DFT results

## Hf2MoMn3 in #166
optB86b-vdW results
net magnetic moment μ: 0.42 Bohr magnetons per atom

## Cu6AlGaPtO8 in #216
EV93 results
net magnetic moment μ: 0.35 Bohr magnetons per atom

## CuV2O6 in P-1, -2% uniaxial strain along [001]
DFT (PBEsol) results
net magnetic moment μ: 0.11 Bohr magnetons per atom

## PbCoS2 in #129, FM ordering
AM05 results
remark: doubtful
net magnetic moment μ: 0.00 Bohr magnetons per atom

## CmPd3 in #221, uniaxially strained by +3% along [110], zero transverse strain
DFT (PBEsol) results
net magnetic moment μ: 0.00 Bohr magnetons per atom

## CsRbNiI5 in Imm2
DFT (PBEsol) results
net magnetic moment μ: 0.12 Bohr magnetons per atom

## Co3Pd2Pt3 in #156
optB88-vdW results
net magnetic moment μ: 0.90 Bohr magnetons per atom

## MnZnF4 in #2
r2SCAN meta-GGA results
remark: not the ground state
net magnetic moment μ: 0.83 Bohr magnetons per atom

## RuCo2NiGe2 in #156
GAM results
net magnetic moment μ: 0.36 Bohr magnetons per atom

## LaNiO6Cl in #149
r²SCAN+rVV10 results
remark: not the ground state
net magnetic moment μ: 0.22 Bohr magnetons per atom

## NbCo2Si in #225
PBEsol+SOC results
net magnetic moment μ: 0.42 Bohr magnetons per atom

## Co3GaAl2In in #12, biaxial ε∥ = -4.5%, (001) plane
r2SCAN meta-GGA results
net magnetic moment μ: 0.16 Bohr magnetons per atom